r2SCAN molecular dynamics gives the recoil ejection of AlCl from the surface of Cl/Al(100) at a coverage of 3.1 atoms/nm² (kick along the outward normal to the group fragment of 1 Al and 1 Cl as a whole with ligands that it shared with its neighbours, which has 6 Al-Al and 1 Cl-Al bonds to the surface and whose Al lies 3.98 Å below the highest atom, 1.27 nm² cell at 0 K, one trajectory after a recoil of 4.351 eV) a rise of the fragment of 1 Al and 1 Cl (at 159.24 fs) of 3.53 Å, a rise of the fragment of 1 Al and 1 Cl (at 202.1 fs) of 4.01 Å, a rise of the fragment of 1 Al and 1 Cl (at 252.74 fs) of 4.51 Å, a rise of the fragment of 1 Al and 1 Cl (at 307.28 fs) of 5.03 Å and a rise of the fragment of 1 Al and 1 Cl (at 357.93 fs) of 5.51 Å.